Task: estimate the r2SCAN result for Ca3Ni6SiB2 in R-3m, #166.
Answer: lightness (L*) 76, a* (CIELAB colour) 1, b* coordinate in CIELAB colour space 7 and CIELAB chroma 7

Q: What does r2SCAN give for Rh2B in Pnma?
A: The ΔH_f is -0.23 eV per atom.

Q: What does r2SCAN give for Hf3NiRh2Ga3 in P-62m, #189?
A: The bulk modulus B is 168 GPa.

Q: What does HSE06 give for CuNiCoSe4 in Imma, #74?
A: The largest absolute integrated magnetization in any Ni atomic sphere is 0.82 μ_B.

Q: What does r2SCAN give for Ba2RhPdGa6 in R-3m, #166?
A: The per-atom electron population of the occupied Ga(4s) states is 1.2, the Ga 4s-band center vs. E_F (occupied states) is -6.42 eV, the per-atom electron population of the occupied Ga(4p) states is 2.3 and the Ga 4p-band center vs. E_F (occupied states) is -3.01 eV.

Task: estimate the r2SCAN+rVV10 result for C21H21ClO3Sn in R3, #146.
Answer: Bader partial charge averaged over Sn sites 1.71 e, Bader partial charge averaged over H sites 0.06 e, Bader partial charge averaged over C sites 0.05 e, Bader partial charge averaged over O sites -1.16 e and Bader partial charge averaged over Cl sites -0.63 e

Q: What does r2SCAN give for Sr2GaGe6 in C2/m?
A: The Bader partial charge averaged over Sr sites is 1.36 e, the Bader partial charge averaged over Ga sites is 0.13 e and the Bader partial charge averaged over Ge sites is -0.47 e.

Task: estimate the r2SCAN result for La3Ni2PdSn3 in P-62m, #189.
Answer: ΔH_f -0.73 eV per atom

Task: estimate the r2SCAN result for Mn2RhS4 in Imma, #74.
Answer: atomic volume 18.3 Å3/atom

Q: What does r2SCAN+rVV10 give for Tl3Bi3PaSe8 in R-3m, #166?
A: The m_h* (ab plane) is 17 m_e and the effective hole mass along the crystallographic c axis is 26 m_e.

Q: What does r2SCAN+rVV10 shifted to the HSE06 gap give for Cs2SnSbH in P2_1/m, #11?
A: The calculated offset of the absorption onset above the band gap is 0.43 eV, the threshold energy for direct absorption of 10 per micrometer is 2.27 eV, the direct absorption coefficient at 589 nm is 3.5 per μm and the ideal solar conversion efficiency of a 0.5 micron thick PV cell without phonon-assisted absorption is 23.4 %.

Q: What does r2SCAN give for Rb4Au2O in I4/mmm?
A: The energy separation between the two highest valence bands is 0.00 eV.

Task: estimate the r2SCAN result for HfZrNi2Pd2In2 in P-4m2, #115.
Answer: bare conduction-electron plasma energy E_p 4.25 eV, ħω of the lowest plasmon 13.30 eV, solar absorptance α_s (opaque) 46 %, T_vis of a 10 nm film 34 %, bandwidth of hyperbolic dispersion 0.00 eV and mean imaginary part of the interband dielectric function from 800 to 2500 nm 31

Task: estimate the HSE06 result for CuAmF6 in Fm-3m.
Answer: calculated bandgap energy 2.42 eV

Task: estimate the r2SCAN result for Ti2NiSb in P2_1/m, #11.
Answer: lightness (L*) 76, a* (CIELAB colour) 1, b* coordinate in CIELAB colour space 2 and CIELAB chroma 2

Q: What does r2SCAN give for Y4RuPt in C2/c, #15?
A: The density of states at the Fermi energy is 0.97 per eV per atom.

Q: What does r2SCAN give for Pt2SbSe3 in P-3m1, #164?
A: The N(E_F) including spin-orbit coupling is 0.31 per eV per atom.

Task: estimate the r2SCAN result for Ba2In4Ga3Bi in P-4m2.
Answer: per-atom electron population of the occupied Ba(5p) states 6.0, Ba 5p-band center vs. E_F (occupied states) -14.45 eV, per-atom electron population of the occupied In(5s) states 1.2, In 5s-band center vs. E_F (occupied states) -5.70 eV, per-atom electron population of the occupied In(5p) states 2.1 and In 5p-band center vs. E_F (occupied states) -3.30 eV

Q: What does r2SCAN give for HfTiPd2 in P4/mmm, #123?
A: The abs(m_spin) on Ti (SOC) is 0.93 μ_B.

Q: What does r2SCAN give for V2FeCo2 in Cmc2_1, #36?
A: The per-atom electron population of the occupied V(3d) states is 4.0, the V 3d-band center vs. E_F (occupied states) is -2.21 eV, the per-atom electron population of the occupied Fe(3d) states is 6.8, the Fe 3d-band center vs. E_F (occupied states) is -2.57 eV, the per-atom electron population of the occupied Co(3d) states is 7.8 and the Co 3d-band center vs. E_F (occupied states) is -2.69 eV.

Task: estimate the r2SCAN result for LaCuAu2 in C2/c, #15.
Answer: atomic volume 20.8 Å3/atom

Q: What does r2SCAN+rVV10 give for GaBrF in P-1, #2?
A: The shortest Ga–F bond length is 1.88 Å and the shortest Ga–Br bond length is 2.37 Å.

Q: What does r2SCAN+rVV10 give for RbTlPdCl4 in Pmmm?
A: The electron effective mass m_n* (density of states) is 1.5 m_e, the effective DOS N_c (T = 300 K) is 4.8e+19 cm⁻³, the energy separation between the two lowest conduction bands is 3.21 eV, the effective mass of holes is 2.0 m_e, the DOS effective mass m*_DOS (holes) is 1.8 m_e and the 300 K effective density of valence-band states N_V is 6.3e+19 cm⁻³.

Q: What does r2SCAN give for Cr2Ni6Ru in C2/m, #12?
A: The ρλ product along the least favorable axis is 19.4 ×10⁻¹⁶ Ω m².

Q: What does r2SCAN give for PdCuGe in C2/m?
A: The Bader volume averaged over Pd sites is 17.2 Å^3, the Bader volume averaged over Cu sites is 11.6 Å^3 and the Bader volume averaged over Ge sites is 14.4 Å^3.

Task: estimate the r2SCAN result for ScNi3 in R-3m, #166.
Answer: per-atom electron population of the occupied Sc(3d) states 1.9, Sc 3d-band center vs. E_F (occupied states) -2.45 eV, per-atom electron population of the occupied Ni(3d) states 8.9 and Ni 3d-band center vs. E_F (occupied states) -2.13 eV

Q: What does r2SCAN+U+rVV10 give for Na4FeCl6F in F-43m, #216?
A: The atomic volume is 27.7 Å3/atom.

Q: What does r2SCAN+rVV10 give for PbTiO3 in C2/m, #12?
A: The per-atom electron population of the occupied Pb(6s) states is 1.8, the centre of gravity of the occupied Pb 6s states with respect to the top of the valence band is -5.79 eV, the per-atom electron population of the occupied Pb(6p) states is 1.0, the centre of gravity of the occupied Pb 6p states with respect to the top of the valence band is -3.43 eV, the per-atom electron population of the occupied Ti(3d) states is 1.9 and the centre of gravity of the occupied Ti 3d states with respect to the top of the valence band is -3.72 eV.

Task: estimate the r2SCAN result for Ba5Pd2Sn in I4/mcm, #140.
Answer: N(E_F) including spin-orbit coupling 0.79 per eV per atom

Q: What does r2SCAN give for TiTa2Si2 in P4/mbm, #127?
A: The Bader partial charge averaged over Ti sites is 1.23 e, the Bader partial charge averaged over Ta sites is 0.72 e and the Bader partial charge averaged over Si sites is -1.33 e.

Q: What does r2SCAN+U+rVV10 give for CsNaVCl6 in C2?
A: The ΔH_f is -1.65 eV per atom.

Q: What does r2SCAN give for WPd4Pt in P2/m, #10?
A: The C46 is -28.8 GPa.